First-principles data

amorphous oxide of In and Ga in the atomic ratio 1:2, O atom (of a hydroxyl; neighbours Ga at 1.89 Å (which has 5 O), In at 2.22 Å (6 O); H at 0.995 Å; 0.99 Å from the defect) at interstitial H (charge +1; as a hydroxyl; nearest metals Ga at 2.4 Å, Ga at 2.5 Å, In at 2.6 Å, In at 2.9 Å and In at 3.1 Å) by HSE06 ΔSCF on r²SCAN geometries (remark: a learned potential made the glass; without the cell's charged background, about 0.2 eV higher per unit of positive charge) -> O 1s chemical shift in binding energy, referenced to the average of all O sites in the defect-free film 0.60 eV
bare TiN(100) surface, reaction Mo(C6H6)2 → C12H11Mo* + H* (by C-H scission, on the surface's metal atoms) at a full inhibitor layer of aniline (bound by aniline → C6H6N* + ½ H2; 4.5 per nm²), A = 1.78 nm² per cell by rev-vdW-DF2//r²SCAN+rVV10 (remark: not checked against measurements; a spectator ligand has slipped on or left its metal; a structure isn't fully relaxed; other bonds change too) -> reaction energy with the products still adsorbed, referenced to the separated reactants 3.70 eV
wurtzite Ga<sub>0.75</sub>Sc<sub>0.25</sub>N containing 16.7 at.% indium relative to total cations, zero stress, single Ga<sub>28</sub>Sc<sub>12</sub>In<sub>8</sub>N<sub>48</sub> SQS, monodomain state by r²SCAN+rVV10 -> piezoelectric tensor component e33 at fixed internal coordinates -0.87 C/m², e33 − e33^(0), with e33^(0) the clamped-ion term 2.38 C/m², clamped-ion elastic modulus C33 360 GPa
MoO2Cl2 adsorbed on Si-terminated Mo3Si(110) by detailed balance with unit sticking on RPBE//rev-vdW-DF2 (remark: the same calculation in rev-vdW-DF2 missed its lab check on binding energies) -> log10(k<sub>d</sub>/s⁻¹) for desorption at 200 °C 8.9, log10(k<sub>d</sub>/s⁻¹) for desorption at 300 °C 10.6, log10(k<sub>d</sub>/s⁻¹) for desorption at 400 °C 11.7
elementary step Al(CH<sub>3</sub>)<sub>2</sub>Cl* + TiF<sub>4</sub>* → Al(CH<sub>3</sub>)<sub>2</sub>ClF* + TiF<sub>3</sub>* on Al-terminated Al<sub>3</sub>Ti(110) by harmonic transition-state theory on RPBE//rev-vdW-DF2 (remark: only an estimate, as no saddle converged) -> log10 of the site-normalized backward rate constant in s⁻¹ at unit coverages, 300 °C 1.1
amorphous oxide of In and Ga in the atomic ratio 1:5, H atom (neighbours Ga at 1.88 Å (which has 3 O), In at 2.38 Å (5 O); nearest O at 2.54 and 2.55 Å; H at 0.936 Å) at an O vacancy holding two H (charge +1; as H2; the missing O was bonded to 1 In and 2 Ga; nearest metals Ga at 1.9 Å, Ga at 2.2 Å, In at 2.4 Å, Ga at 3.3 Å and Ga at 3.6 Å) by r²SCAN (remark: not checked against measurements; a learned potential made the glass; this form is never the stable one in HSE06) -> A<sub>iso</sub>(¹H) 280 MHz, ¹H hyperfine coupling tensor principal component (smallest in magnitude) 270 MHz, principal ¹H hyperfine coupling constant of intermediate magnitude 273 MHz, A<sub>max</sub>(¹H) (hyperfine principal value of largest magnitude) 296 MHz
gas-phase reaction Zn(iPr)2 → ZnH(iPr) + propene by ωB97M(2)//PBE0-D3(BJ) (remark: not checked against measurements) -> ΔH_298K for the reaction 85.4 kJ mol⁻¹
Ru on Pd's site in free-standing monolayer PdSe2 (pentagonal) by r²SCAN+rVV10 -> most stable charge state for E<sub>F</sub> at midgap 0.00 e
gaseous BCl(OSiMe3), name: chloro(trimethylsiloxo)boron by ωB97M-V//ωB97X-D3(BJ) (remark: not checked against measurements) -> adiabatic ionization energy 5.77 eV
zinc-blende gallium monoarsenide in F-43m, no. 216, H<sub>i</sub>, charge state -1, free-carrier scattering neglected, defect concentration 1 × 10²⁰ cm⁻³ by HSE06 (partly with r²SCAN force constants) + T-matrix and Boltzmann transport (remark: the same calculation in r2SCAN missed its lab check on dopants that give free carriers; the defect's scattering is probably a little low; from a small supercell, whose images affect the defect strongly) -> avg. phonon-defect relaxation rate 1/τ<sub>def</sub> (f = 0.5 THz) 0.038 ns⁻¹, avg. phonon-defect relaxation rate 1/τ<sub>def</sub> (f = 1 THz) 0.90 ns⁻¹, avg. phonon-defect relaxation rate 1/τ<sub>def</sub> (f = 1.5 THz) 17 ns⁻¹, avg. phonon-defect relaxation rate 1/τ<sub>def</sub> (f = 2 THz) 79 ns⁻¹, avg. phonon-defect relaxation rate 1/τ<sub>def</sub> (f = 3 THz) 42 ns⁻¹, avg. phonon-defect relaxation rate 1/τ<sub>def</sub> (f = 4 THz) 96 ns⁻¹
Pca2₁ Hf<sub>0.5</sub>Zr<sub>0.5</sub>O<sub>2</sub> with 6.25% Y on cation sites, compensated by vacancies on 1.56% of O sites, Hf<sub>15</sub>Zr<sub>15</sub>Y<sub>2</sub>O<sub>63</sub> SQS (one configuration), (001) film strained biaxially by +1%, collective polarization reversal, o-t-o path by HSE06 on r²SCAN+rVV10 geometries (remark: not checked against measurements; the tetragonal structure is no minimum here, so the path may pass by others) -> switching barrier E<sub>b</sub> 49.7 meV per formula unit
gas-phase dissociative electron attachment e⁻ + pyridazine → C4H3N2⁻ (SMILES [c]1ccnnc1) + H by PBE0-D3(BJ)//ωB97X-D3(BJ) (remark: not checked against measurements) -> reaction threshold energy from thermochemistry at 0 K 2.94 eV
MoSi<sub>2</sub>(112) surface reaction SiH<sub>3</sub>Cl* → SiH<sub>2</sub>Cl* + H* (tetragonal structure, Si-terminated slab, 16.9 at./nm² of preadsorbed Si), in-plane cell area 1.24 nm² by r²SCAN+rVV10//rev-vdW-DF2 (remark: the same calculation in rev-vdW-DF2 missed its lab check on clean surfaces' barriers; the surface itself rearranges; the layer rearranges into a lower form than its reference; the layer has a lower arrangement that the search missed; counts from the reactant's rearranged layer) -> activation barrier relative to the adsorbed reactant 0.44 eV, reverse activation energy relative to the separately adsorbed products 1.89 eV
gaseous InH2(OH2), name: aquadihydridoindium by binary-encounter-Bethe (BEB) theory on Hartree-Fock orbitals with an ωB97M-V threshold (remark: not checked against measurements) -> total ionization cross section at an incident electron energy of 50 eV 7.34 Å², total ionization cross section at an incident electron energy of 70 eV 7.64 Å², total ionization cross section at an incident electron energy of 100 eV 7.40 Å², total ionization cross section at an incident electron energy of 200 eV 6.02 Å², total ionization cross section at an incident electron energy of 500 eV 3.70 Å², total ionization cross section at an incident electron energy of 1000 eV 2.30 Å²
amorphous SiO<sub>2</sub> slab bearing 4.1 OH per square nanometer of surface, band of the scissor of CH2 bonded to two C (mixed with the antisymmetric deformation of CH3 bonded to C; one mode per cell) at the reacting site after the step O-H* + Si(nPr)Cl3 → O-Si(nPr)Cl2* + HCl, in-plane cell area of 1.5 nm² by GGA-PBEsol (remark: such values missed their lab check in r2SCAN+rVV10; one small patch, and a learned potential made the glass; the product may have lower forms) -> wave number (harmonic) 1415 cm^-1
H/Ir(100) with 27.2 H atoms nm⁻² adsorbed on the originally clean surface, surface area of 1.18 nm² per cell by r²SCAN+rVV10 -> mean net atomic charge (Bader) of added H with 2 Ir neighbours -0.06 e, average H-Ir distance for added H with 2 bonded Ir neighbors 1.745 angstrom
amorphous InGaZnO4, Ga atom (bonded to 4 O; 3.90 Å from the defect) at interstitial H (charge -1; as a hydroxyl; nearest metals Zn at 2.6 Å, Zn at 2.7 Å, In at 2.7 Å, In at 2.9 Å and Zn at 3.4 Å) by r²SCAN (remark: such values missed their lab check; a learned potential made the glass; it may ionize in a larger cell; metals trap two of the electrons, and in HSE06 such forms are almost never as stable as charge +1) -> ⁷¹Ga quadrupolar coupling constant C_Q -11.9 MHz, electric field gradient asymmetry parameter 0.65
germanium (100) surface, 2×1 dimer reconstruction, with one hydrogen atom on each dimer atom, reaction Ge-H* + SiH3Cl → Ge-Cl* + SiH4, surface cell area 1.28 nm², p = 10 Pa by transition-state theory on r²SCAN+rVV10 (remark: this method missed its lab check on sticking probabilities; a lower path may exist) -> log10 of the site-normalised net rate (s⁻¹) at 150 °C, parallel reactions not considered -14.8, log10 of the site-normalised net rate (s⁻¹) at 250 °C, parallel reactions not considered -11.6, log10 of the site-normalised net rate (s⁻¹) at 350 °C, parallel reactions not considered -9.5, log10 of the site-normalised net rate (s⁻¹) at 450 °C, parallel reactions not considered -7.9
a-InGaZnO (In:Ga:Zn = 2:1:2) with one O atom replaced by F, O site, originally CN = 3 with r(O–Ga) = 1.78, 1.91 Å and r(O–In) = 2.15 Å, E<sub>C</sub> − E<sub>F</sub> = 0, w.r.t. ½F<sub>2</sub> and ½O<sub>2</sub> by HSE06 (relaxed in HSE06) (remark: a learned potential made the glass; not checked against measurements; one site in one model; the glass itself moved as HSE06 relaxed it) -> formation energy of the defect in the +1 charge state -1.08 eV, formation energy of the defect in the -1 charge state 1.21 eV
clean Rh(111), N atom (in NH2; bonded to 2 H, and to 2 Rh of the surface; one of 2 alike) of the adsorbed product of the step N2H4 → NH2* + NH2* (N2H4 dissociates at its N-N bond), adsorbed at an areal density of 1.01/nm² by r²SCAN ΔSCF on r²SCAN+rVV10 geometries (remark: the product may have lower forms) -> N 1s XPS peak position on a Fermi-referenced binding-energy scale calibrated with one measured line 398.04 eV
monoclinic ZrO2 in P21/c, Ir on Zr's site, charge -1, atom: O with 1 Ir at 2.02 Å and 2 Zr at 2.04 to 2.09 Å, 2.0 Å from the defect by PBEsol ΔSCF on r²SCAN geometries (remark: such values missed their lab check) -> O 1s XPS chemical shift vs. the equivalent site in the defect-free crystal 0.23 eV, O 1s binding energy minus its site-averaged value in the defect-free lattice 0.00 eV
amorphous SiBCN with 8% H (modelled as Si28B24N54C8H10), reaction B-N + NH3 → B-NH2 + H-N of one molecule with one B-N bond, mean over 3 typical bonds by r²SCAN on r²SCAN+rVV10 geometries (remark: barely checked against measurements; the glass is a bond-switching model; this glass's gap and easiest reactions may be those of defects; probably about 0.2 eV too low, to judge by coupled cluster on molecules; at some sites the attacked bond doesn't fully break; at some sites it includes the molecule's move from another atom, where it may react more easily) -> reaction barrier measured from the molecule's most stable state beside the bond 2.30 eV
beta-trisilicon tetranitride, Ta<sub>i</sub>, charge +1, spin 1, about S6 symmetry, nucleus: N with 3 Si at 1.73 to 1.74 Å, 3.29 Å from the atom with the most spin, mean of 6 alike by HSE -> isotropic hyperfine parameter A<sub>iso</sub> of ¹⁴N 1.91 MHz, b(¹⁴N) in A∥ = a + 2b 0.47 MHz, ¹⁴N nuclear quadrupole coupling constant -2.32 MHz, asymmetry parameter η 0.12, Voronoi spin population of the atom 0.028 electrons, net s-electron spin within the atom's projector augmented-wave sphere 0.001 electrons
structurally rearranged OH-functionalized amorphous Ta<sub>2</sub>O<sub>5</sub> that has adsorbed 4.7 HF molecules per square nanometer, reaction HF(g) → HF(surface, split or whole), surface area of 1.27 nm² per cell by rev-vdW-DF2//r²SCAN+rVV10 (remark: not checked against measurements; a rebuilt layer, which a real surface needn't reach; one patch of a glass that a learned potential made) -> mean differential reaction energy over the range from zero to this coverage -1.16 eV, coverage-averaged reaction energy, 3.1 nm⁻² → this coverage -0.84 eV
copper in Fm-3m, no. 225, La_Cu at the (111) extrinsic stacking fault by RPBE on r²SCAN geometries (remark: not checked against measurements) -> segregation energy at the site closest to the fault plane (negative = bound) -0.110 eV
baddeleyite-type hafnium(IV) oxide, Cr<sub>Hf</sub>, total spin moment of 1 μB in the +1 charge state and 2 μB in the 0 charge state by HSE06 + one-dimensional multiphonon theory (remark: the host also self-traps holes; such values missed their lab check badly, and real capture can be far faster) -> hole-capture cross section of the 0 charge state at 300 K, direct multiphonon process 6.2e-16 cm², hole-capture cross section of the 0 charge state at 150 K, direct multiphonon process 8e-16 cm², hole-capture cross section of the 0 charge state at 450 K, direct multiphonon process 5.3e-16 cm², hole capture coefficient C<sub>p</sub> at 300 K by direct multiphonon capture, initial charge state 0 4.1e-09 cm³/s, activation energy of the hole capture cross section near 300 K for charge state 0 -0.01 eV
Al(CH3CH(CH2)CH3)2(hfac) adsorbed on Al-terminated θ-CuAl2(001), hfac: hexafluoroacetylacetonate by optB88-vdW//rev-vdW-DF2 (remark: the same calculation in rev-vdW-DF2 missed its lab check on binding energies) -> harmonic-oscillator adsorption free energy at 10 Pa, 200 °C -1.39 eV, harmonic-oscillator adsorption free energy at 10 Pa, 300 °C -1.05 eV, harmonic-oscillator adsorption free energy at 10 Pa, 400 °C -0.72 eV
gas-phase reaction Mo(CO)4(PH3)⁻ → Mo(CO)3(PH3)⁻ + CO by ωB97M-V//ωB97X-D3(BJ) (remark: not checked against measurements) -> D(0 K) 1.89 eV
the gas-phase reaction TiCpH3 → TiCpH2 + H by a collision-limit estimate on r²SCAN-D4//PBE0-D3(BJ) (remark: not checked against measurements) -> upper-limit estimate of log10(k<sub>∞</sub> / s⁻¹) at T = 200 °C -9.3, upper-limit estimate of log10(k<sub>∞</sub> / s⁻¹) at T = 300 °C -4.5, upper-limit estimate of log10(k<sub>∞</sub> / s⁻¹) at T = 400 °C -1.2
elementary step *Co(tmeda)Cl<sub>2</sub> + *AlH(CH<sub>3</sub>)<sub>2</sub> → *Co(tmeda)Cl + *AlH(CH<sub>3</sub>)<sub>2</sub>Cl on CoAl(110) (Al/Co-terminated), tmeda: tetramethylethylenediamine by harmonic transition-state theory on RPBE//rev-vdW-DF2 (remark: only an estimate, as no saddle converged; further bonds break past the saddle) -> log10 of the site-normalized backward rate constant in s⁻¹ at unit coverages, 300 °C 3.2
gas-phase ion-pair formation e⁻ + ZnHEt → ZnH⁻ + C2H5⁺ + e⁻ by B2GP-PLYP-D3(BJ)//ωB97X-D3(BJ) (remark: not checked against measurements) -> reaction threshold energy from thermochemistry at 0 K 10.18 eV
Pca2_1 Hf<sub>0.5</sub>Zr<sub>0.5</sub>O<sub>2</sub> (110) slab in vacuum (12 cation layers), P<sub>s</sub> along c, interleaved Hf and Zr atomic layers, nothing adsorbed by one-shot HSE06 on r²SCAN+rVV10 orbitals and geometries (remark: not checked against measurements; the k-mesh can miss a band edge) -> ionisation potential averaged over the two faces 6.58 eV, average electron affinity (EA) of the top and bottom surfaces 1.37 eV, calculated bandgap (counting any surface states) 5.21 eV